Compound, Space group, Functional, Calculated energy band gap [eV], measured
CoTa3S6, "P6_322, #182", DFT (r2SCAN), 0.0, "band gap = 0 eV (metallic, no gap)"
Sc4Te5Se, "C2/m, #12", hybrid DFT (HSE06), 0.0, -